DFT results

| Formula | Symmetry | Theory | Result |
|---|---|---|---|
| Sc2Ag2Zn15 | R-3m | DFT (r2SCAN) | states at the Fermi level per eV per atom of its element (Sc 3d) 1.34; states at the Fermi level per eV per atom of its element (Ag 4d) 0.034; states at the Fermi level per eV per atom of its element (Zn 3d) 0.008 |
| Y2MgZn3Ga4 | P-4m2 | DFT (r2SCAN) | states at the Fermi level per eV per atom of its element (Y 4d) 0.44; states at the Fermi level per eV per atom of its element (Zn 3d) 0.012; states at the Fermi level per eV per atom of its element (Ga 4s) 0.026; states at the Fermi level per eV per atom of its element (Ga 4p) 0.25 |
| Y2Ga2Al3 | C2/m | DFT (r2SCAN) | states at the Fermi level per eV per atom of its element (Y 4d) 0.70; states at the Fermi level per eV per atom of its element (Ga 4s) 0.012; states at the Fermi level per eV per atom of its element (Ga 4p) 0.28; states at the Fermi level per eV per atom of its element (Al 3p) 0.18 |
| NbNi2Pt2 | C2/c | DFT (r2SCAN) | states at the Fermi level per eV per atom of its element (Nb 4d) 0.78; states at the Fermi level per eV per atom of its element (Ni 3d) 0.91; states at the Fermi level per eV per atom of its element (Pt 5d) 0.49 |